{"formula": "indium phosphide (InP)", "sg": "F-43m", "case": "(1 1 1) surface plane, 20.5 Å thick slab, stepped cut, 8.35 × 8.35 Å surface cell, γ = 60°, topmost In atom on one of the two faces", "xc": "r²SCAN", "remark": "may depend on the slab's thickness", "net Bader charge, the lower of its 2 different values [e]": 0.81, "net Bader charge, the higher of its 2 different values [e]": 0.84, "nearest-neighbor In–P distance (smaller of 2 distinct values) [angstrom]": 2.497, "nearest-neighbor In–P distance (larger of 2 distinct values) [angstrom]": 2.608}
{"formula": "hafnium oxide (HfO2)", "sg": "Pca2_1", "case": "(0 1 0) surface plane, polar orthorhombic structure, axes b < c < a, 20.1 Å slab, with a stepped cut in a cell of 5.24 × 10.10 Å, for the outermost O atom", "xc": "r²SCAN", "Bader effective charge Q [e]": -1.20, "minimum O-Hf distance [angstrom]": 1.932}
{"formula": "titanium oxide (TiO2)", "sg": "P4_2/mnm", "case": "(1 0 1) surface plane, rutile-type structure, 17.4 Å slab, cut between atomic planes 0.97 Å apart, with O outermost on both sides, reconstructed in a cell of 5.46 × 9.19 Å, for the Ti atom 2.28 Å below the outermost atom", "xc": "r²SCAN", "remark": "may depend on the slab's thickness", "Bader effective charge Q [e]": 2.28, "minimum Ti-O distance [angstrom]": 1.764}
{"formula": "zinc oxide (ZnO)", "sg": "P6_3mc", "case": "(0001) surface plane, structure: wurtzite, slab: 20.9 Å, cut: stepped, surface cell: 6.48 × 6.48 Å, cell angle: 60°, site: Zn on one of the two faces, depth below the outermost atom: 1.24 Å", "xc": "r²SCAN", "remark": "may depend on the slab's thickness", "Bader effective charge Q [e]": 1.31, "minimum Zn-O distance [angstrom]": 2.022}